Within OFR2, CuYIn (P6<sub>3</sub>/mmc) is found to have an E<sub>f</sub> of -0.4 eV atom⁻¹.
Within MACE-MPA-0 (machine-learned potential), Ta<sub>2</sub>Ti<sub>4</sub>C<sub>3</sub>N<sub>3</sub> (P3m1) is found to have an E<sub>f</sub> of -1.1 eV atom⁻¹.
distrontium stannate (P2<sub>1</sub>/m) was studied in r2SCAN+rVV10, where its E<sub>f</sub> equals -2.5 eV atom⁻¹.
InGa2AlAs4 (P3m1) was studied in DFT (r2SCAN), where its E<sub>f</sub> equals -0.5 eV atom⁻¹.
In the lab, AgGaSe2 (I-42d) shows a formation enthalpy of -239.4 kJ/mol, or -0.6203 eV/atom (298 K, EMF). chalcopyrite silver gallium diselenide (I-42d) was studied in r2SCAN+D3(BJ), where its E<sub>f</sub> equals -0.5 eV atom⁻¹.
Within DFT (PBEsol), Zn2SSe (Pmc21) is found to have an E<sub>f</sub> of -0.7 eV atom⁻¹.
ordered Cs<sub>0.5</sub>Rb<sub>0.5</sub>H<sub>2</sub>As (Pm) was studied in r2SCAN+rVV10, where its E<sub>f</sub> equals -0.3 eV atom⁻¹.
SrZn<sub>2</sub>Ge<sub>2</sub> (C2/m) was studied in rVV10 (remark: doubtful: it includes the strain energy of another functional's geometry), where its E<sub>f</sub> equals -0.3 eV atom⁻¹.
Ta<sub>2</sub>NbAsB<sub>2</sub> (Amm2) was studied in RPA@r2SCAN, where its E<sub>f</sub> equals -0.1 eV atom⁻¹.
Within DFT (r2SCAN), HfZrZnIn (P4mm) is found to have an E<sub>f</sub> of -0.3 eV atom⁻¹.
Within AM05, CrCu<sub>8</sub> (I4/mmm) (remark: doubtful: it includes the strain energy of another functional's geometry) is found to have an E<sub>f</sub> of 0.1 eV atom⁻¹.
Within r2SCAN+SOC, SrCuZn<sub>2</sub>Ga (Imm2) is found to have an E<sub>f</sub> of -0.3 eV atom⁻¹.
RbKAgRhH<sub>6</sub> (P3m1) was studied in PET-OMAD-S (machine-learned potential), where its E<sub>f</sub> equals -0.3 eV atom⁻¹.
In4As3Sb (R3m) was studied in AM05 (remark: doubtful: it includes the strain energy of another functional's geometry), where its E<sub>f</sub> equals -0.2 eV atom⁻¹.
Within r2SCAN+rVV10, MgZr<sub>4</sub>InC<sub>2</sub> (P-6m2) is found to have an E<sub>f</sub> of -0.7 eV atom⁻¹.
sodium yttrium sulfide (I4<sub>1</sub>/amd) was studied in OFR2, where its E<sub>f</sub> equals -2.0 eV atom⁻¹.